RuTi₂ZrN₄ [R3m] by PBEsol → bulk modulus 282 GPa